We ran N12 on the (010) AlB2CoMn surface (space group #38) (thickness t = 10.1 Å) and found that its density of states within about 0.2 eV of the Fermi level is 0.673 states/eV per atom. We ran TASK on the (100) surface of HfRhNiZn (space group I-4m2) (6.0 Å film) and found that its density of states within about 0.2 eV of the Fermi level is 0.649 states/eV per atom. We ran DFT (PBEsol) on AuBaSiZn2 (space group #107) and found that its density of states within about 0.2 eV of the Fermi level is 0.380 states/eV per atom, its shear modulus (Hill average) is 34.86 GPa, its Young's modulus (Hill average) is 90.26 GPa, its elastic constant C11 is 123.4 GPa, its elastic constant C12 is 33.11 GPa and its elastic constant C13 is 60.73 GPa. We ran MS-PBEl on the (110) La2PdZn surface (space group #11) (thickness t = 10.6 Å) and found that its density of states within about 0.2 eV of the Fermi level is 1.047 states/eV per atom. We ran HSEsol on the (110) Ni2Ta3 surface (space group #139) (thickness t = 6.7 Å) and found that its density of states within about 0.2 eV of the Fermi level is 0.950 states/eV per atom. When a (110) film of YSi2 (about 8 Å thick) is calculated with DFT (PBEsol), the density of states within about 0.2 eV of the Fermi level is 0.442 states/eV per atom. When a (0001)-oriented film of Ir3Rh (approximately 11 Å thick) is calculated with DFT-LDA, the density of states within about 0.2 eV of the Fermi level is 1.341 states/eV per atom. When Ag5Cu2 (space group #139) is calculated with r2SCAN meta-GGA, the density of states within about 0.2 eV of the Fermi level is 0.265 states/eV per atom. We ran BEEF-vdW on the (001) AuSbSn3 surface (space group #14) (thickness t = 5.9 Å) (remark: doubtful) and found that its density of states within about 0.2 eV of the Fermi level is 0.573 states/eV per atom. We ran r2SCAN meta-GGA on Sc4ZnC2Bi (space group P-6m2) and found that its density of states within about 0.2 eV of the Fermi level is 0.556 states/eV per atom. When YFeSi (space group P4/nmm) is calculated with DFT (PBEsol), the density of states within about 0.2 eV of the Fermi level is 0.962 states/eV per atom. We ran SG4 on the (101) Al3MgRu2 surface (space group #123) (thickness t = 11.7 Å) and found that its density of states within about 0.2 eV of the Fermi level is 0.495 states/eV per atom. We ran vdW-DF2 on the (110) C6Mo2Ti3W surface (space group #12) (thickness t = 8.6 Å) and found that its density of states within about 0.2 eV of the Fermi level is 0.449 states/eV per atom. We ran EV93 on PtTeSe4 (space group C2/m) and found that its density of states within about 0.2 eV of the Fermi level is 0.353 states/eV per atom. When Ag4La5Y (space group #123) is calculated with r2SCAN meta-GGA, the density of states within about 0.2 eV of the Fermi level is 1.036 states/eV per atom. We ran HSE06 hybrid DFT on the (100) Au4CaCd2 surface (space group #139) (thickness t = 7.1 Å) (remark: doubtful) and found that its density of states within about 0.2 eV of the Fermi level is 0.297 states/eV per atom. We ran SOGGA on the (11-20) Al2PtSr surface (space group #166) (thickness t = 10.8 Å) (remark: doubtful) and found that its density of states within about 0.2 eV of the Fermi level is 0.685 states/eV per atom. When the (110) AgLaYZn surface (space group #99) (thickness t = 5.1 Å) is calculated with HSE06 hybrid DFT, the density of states within about 0.2 eV of the Fermi level is 0.973 states/eV per atom. We ran r2SCAN meta-GGA on a (010)-oriented film of AgRhSr4 (thickness t ≈ 14 Å (ordered-cell indices), Ca substitution at the outermost Sr sites) and found that its density of states within about 0.2 eV of the Fermi level is 0.629 states/eV per atom. We ran r2SCAN meta-GGA on the (110) ordered Hf0.5Ti1.5CN surface (space group #99) (thickness t = 10.9 Å) and found that its density of states within about 0.2 eV of the Fermi level is 0.267 states/eV per atom. We ran HSE06 hybrid DFT on a (001)-oriented film of AlAu2 (approximately 11 Å thick, with Ag on the outermost Au sites) and found that its density of states within about 0.2 eV of the Fermi level is 0.209 states/eV per atom. When the (100) BCoNSc surface (space group #129) (thickness t = 4.9 Å) is calculated with vdW-DF3-opt2, the density of states within about 0.2 eV of the Fermi level is 0.712 states/eV per atom. We ran r2SCAN meta-GGA on the (110) CGaTi3 surface (space group #12) (thickness t = 11.8 Å) and found that its density of states within about 0.2 eV of the Fermi level is 0.708 states/eV per atom. When Ag2Al (space group #11) is calculated with TM, the density of states within about 0.2 eV of the Fermi level is 0.275 states/eV per atom. We ran DFT-LDA on the (100) In3Zr surface (space group #139) (thickness t = 4.2 Å) and found that its density of states within about 0.2 eV of the Fermi level is 0.984 states/eV per atom. We ran DFT (PBEsol) on the (10-11) hexagonal iron germanide surface (thickness t = 7.7 Å) and found that its density of states within about 0.2 eV of the Fermi level is 0.862 states/eV per atom, its spin polarisation near the Fermi level is -39.29 % and its largest spin moment on one atom is 1.581 μB. When a (0001)-oriented film of MoV4 (≈9-Å-thick layer, film plane {111} in the underlying cubic frame) is calculated with DFT-LDA, the density of states within about 0.2 eV of the Fermi level is 1.515 states/eV per atom. We ran r2SCAN meta-GGA on the (11-20) Ni2PtSi4 surface (space group #166) (thickness t = 3.7 Å) (remark: doubtful) and found that its density of states within about 0.2 eV of the Fermi level is 0.635 states/eV per atom. When IrNi5 (space group #189) is calculated with DFT (PBEsol), the density of states within about 0.2 eV of the Fermi level is 1.596 states/eV per atom, the spin polarisation near the Fermi level is -53.58 %, the shear modulus (Hill average) is 92.77 GPa, the Young's modulus (Hill average) is 247.2 GPa, the elastic constant C11 is 396.5 GPa and the elastic constant C12 is 179.6 GPa. When a (0001) film of CoPd (about 8 Å thick ({111} on the underlying cubic axes)) is calculated with r2SCAN meta-GGA, the density of states within about 0.2 eV of the Fermi level is 0.808 states/eV per atom, the spin polarisation near the Fermi level is -53.37 % and the largest spin moment on one atom is 2.044 μB. We ran r2SCAN meta-GGA on the (100) Cu3PtZn surface (space group #12) (thickness t = 8.2 Å) and found that its density of states within about 0.2 eV of the Fermi level is 0.341 states/eV per atom. When the (100) GeIrLaN surface (space group #129) (thickness t = 6.0 Å) is calculated with HSE06 hybrid DFT, the density of states within about 0.2 eV of the Fermi level is 0.398 states/eV per atom.